Computed values

According to PBE+D3, a freestanding sheet of SnP2S6 (biaxial strain ε∥ = +1%) has an E_vac − E_CBM of 5.2 eV.

At the DFT (PBE) level, a freestanding sheet of MoSSe (biaxial strain ε∥ = -2%) (remark: doubtful) shows an E_vac − E_CBM of 3.5 eV.

According to DFT (PBEsol), a freestanding sheet of Hf2ZrS4Se2 has an E_vac − E_CBM of 5.2 eV.

According to DFT (LDA), a freestanding sheet of MoSe2 has an E_vac − E_CBM of 3.9 eV.

At the DFT (PBE) level, a freestanding sheet of SnSSe (remark: doubtful) shows an E_vac − E_CBM of 5.3 eV.

According to HSE06@PBE, a freestanding sheet of GeBi2Te4 has an E_vac − E_CBM of 3.9 eV.

At the DFT (PBEsol) level, a sheet of SrBiS2F shows an E_vac − E_CBM of 4.4 eV.

According to optB86b-vdW, a freestanding sheet of Hf2ZrS2Se4 has an E_vac − E_CBM of 5.1 eV.